Calculated properties

Task: estimate the r²SCAN result for fcc Cu(100) with one adsorbed Al atom per cell (102 Å² surface cell) (remark: not checked against measurements).
Answer: share of surface-reflected electrons that conserve k∥ 0.63 and electron interband reflection coefficient 0.00

Task: estimate the r²SCAN+rVV10 result for a pseudomorphic Ti overlayer on Os(0001) (remark: this method missed its lab check on wetting).
Answer: energy per atom to add ML 1, referenced to strain-free bulk metal (negative if wetting) -0.51 eV, energy cost per atom of growing monolayer 2 from strain-free bulk metal 0.07 eV, energy cost per atom of growing monolayer 3 from strain-free bulk metal 0.18 eV, formation energy of the first monolayer per unit area, from the bulk metal and the bare substrate -1.27 J/m^2, binding energy per atom of the first monolayer relative to free atoms (positive = bound) 5.39 eV and energy change per atom on swapping the first monolayer with the substrate's outermost layer -0.24 eV

Q: What does harmonic transition-state theory on optB88-vdW//rev-vdW-DF2 give for the reaction SiIN(C(CH3)(NCH3))(CH3)* → Me-amd* + SiI* on Ni-terminated δ-Ni2Si(100) (axes b < a < c) (Me-amd: N,N'-dimethylacetamidinate) (remark: the same calculation in rev-vdW-DF2 missed its lab check on barriers; an adsorbate has partly split)?
A: The log10 of the forward rate constant in s⁻¹ at 200 °C is 5.0, the log10 of the forward rate constant in s⁻¹ at 300 °C is 6.3 and the log10 of the forward rate constant in s⁻¹ at 400 °C is 7.2.

Q: What does DD-PBE0 on HSE06 geometries give for Sn on Ga's site next to a vacancy of Ga in wurtzite GaN (P63mc) (charge -1, spin 1/2, about C1 symmetry, nucleus: N with 4 Ga at 1.94 to 1.96 Å, 2.97 Å from the atom with the most spin, the lower in isotropic coupling's size of 2 such)?
A: The a_iso(¹⁴N) is 4.80 MHz, the ¹⁴N anisotropic hyperfine constant b (A∥ = a + 2b) is 2.03 MHz, the ¹⁴N NQCC is 0.05 MHz and the Voronoi atomic spin population ρ is 0.036 electrons.

Task: estimate the r²SCAN result for an extra Ru atom in amorphous Al3O3N (charge 0, mean over cells' lowest sites) (remark: this method missed its lab check; a learned potential made the glass).
Answer: shortest Ru–X distance (X = any atom) 2.12 Å

Q: What does r²SCAN+rVV10 give for the band of the N-H stretch of hydrogen-bonded NH bonded to two Si (2 modes per cell) at the reacting site after the step N-H* + SiMe2(NMe2)2 → N-SiMe2(NMe2)* + HNMe2 on β-Si3N4(0001) (NH2: 6.0 nm⁻², NH: 6.0 nm⁻²) (lateral cell size 1.5 nm²) (remark: such values missed their lab check in r2SCAN+rVV10; the product may have lower forms; rough for a hydrogen-bonded group)?
A: The anharmonic frequency (Morse estimate) is 3141 1/cm.

Task: estimate the harmonic transition-state theory on RPBE//rev-vdW-DF2 result for the reaction Ti(CH3CH(CH3)O)* → Ti(CH3C(CH3)O)* + H* on Al-terminated Al3Ti(110) (remark: the barrier may be too low, as DFT didn't follow the whole path).
Answer: log10 of the forward rate constant in s⁻¹ at 200 °C 0.4, log10 of the forward rate constant in s⁻¹ at 300 °C 2.4, log10 of the forward rate constant in s⁻¹ at 400 °C 3.9 and log10 of the backward rate constant in site⁻¹ s⁻¹ at 300 °C and unit coverages 12.6

Task: estimate the HSE06 ΔSCF on r²SCAN geometries result for a pair made of a substitutional In atom and a substitutional N atom in elemental silicon-I (charge 0, atom: Si with 1 N at 1.91 Å and 3 Si at 2.38 to 2.43 Å, 1.9 Å from the defect) (remark: such values missed their lab check; one k-point can split like atoms by about 0.3 eV; the frozen core may make Si's shifts 10 to 20% too large).
Answer: Si 2p XPS chemical shift relative to the defect-free host 1.17 eV

Task: estimate the r²SCAN result for an O atom (bonded to 3 In and 1 Zn; 2.41 Å from the defect) at an O vacancy holding one H (charge -1; as H on metal; the missing O was bonded to 3 In and 1 Zn; nearest metals Zn at 1.8 Å, In at 2.2 Å, In at 2.7 Å, In at 2.8 Å and In at 3.4 Å) in amorphous 2:1:1 indium-gallium-zinc oxide (remark: not checked against measurements; a learned potential made the glass; it may ionize in a larger cell; metals trap two of the electrons, and in HSE06 such forms are almost never as stable as charge +1; without the cell's charged background, about 0.2 eV higher per unit of positive charge; with the core hole its sign may differ).
Answer: initial-state O 1s core-level binding energy shift relative to the O average in the defect-free film 0.81 eV and O 1s BE shift (initial state only, same atom, defective minus pristine) 0.54 eV

Task: estimate the r²SCAN+rVV10 result for a pristine freestanding hexagonal SiO2 bilayer with one HCl molecule on it (remark: r2SCAN+rVV10 missed its lab check on the few such cases measured).
Answer: ΔE (free gas → permeation TS) 1.36 eV, physical adsorption energy (negative = energetically favorable) -0.184 eV, adsorption energy in the well inside the pore (vs. free gas, negative if bound) -0.043 eV, E_a for membrane permeation (from the physisorbed state) 1.54 eV and energy needed to climb from the intrapore minimum to the highest point on the way through 1.40 eV

Q: What does HSE06 on r²SCAN+rVV10 geometries give for wurtzite-type AlN doped with zinc on 2.08% of the cation sites and oxygen on 2.08% of the anion sites (no applied stress, one quasirandom Al47ZnN47O supercell, single-domain homogeneous reversal by way of the h-BN-type structure)?
A: The calculated band gap (at the transition state) is 4.56 eV.

Task: estimate the harmonic transition-state theory on rev-vdW-DF2 result for the dissociation of IrO(acac)* into Ir(acac)* and O* on Ir(111) (acac: acetylacetonate) (remark: this method missed its lab check on barriers).
Answer: log10 of the forward rate constant in s⁻¹ at 200 °C 7.0, log10 of the forward rate constant in s⁻¹ at 300 °C 8.1, log10 of the forward rate constant in s⁻¹ at 400 °C 8.8 and log10 of the backward rate constant in site⁻¹ s⁻¹ at 300 °C and unit coverages 8.2

Q: What does LAK on r²SCAN geometries give for an O atom (bonded to 4 In; 3.80 Å from the defect) at interstitial H (charge +1; as a hydroxyl; nearest metals In at 2.7 Å, In at 2.8 Å, In at 2.8 Å, In at 3.0 Å and In at 3.0 Å) in indium gallium oxide (amorphous, 3 In per 1 Ga) (remark: such values missed their lab check; a learned potential made the glass; includes a lasting rearrangement of the glass)?
A: The ¹⁷O quadrupole coupling C_Q (eQV_zz/h) is -2.71 MHz.

Q: What does ωB97M-V without VV10//ωB97X-D3(BJ) give for gaseous SiH3Br (name: bromosilane)?
A: The net dipole moment is 1.29 D and the electronic contribution to the mean static polarizability is 7.42 Å^3.

Q: What does HSE give for Zn-site Ga in zincblende zinc telluride (Δμ_i = 0 for all elements, relative to the elemental phases) (remark: not checked against measurements)?
A: The midgap formation energy is 0.84 eV, the most stable charge state with the Fermi level at midgap is 1 e, the energy of formation for net charge +1 with the electron chemical potential at the VBM is -0.32 eV and the energy of formation for net charge -1 with the electron chemical potential at the VBM is 3.25 eV.

Q: What does r²SCAN on PBEsol geometries give for Sn on Ta's site at the 1/2⟨111⟩ screw dislocation in Ta (Im-3m) (Burgers vector 1/2⟨111⟩, line along ⟨111⟩, one defect per 8.5 Å of line) (remark: this method missed its lab check)?
A: The defect–dislocation binding energy, positive for attraction is 0.12 eV.